DFT results

Compound & Symmetry & Functional & Minimum anti-site pair energy [eV] \\
\hline
Pt$_{5}$ScSi & P4/mmm & r²SCAN & 3.43 \\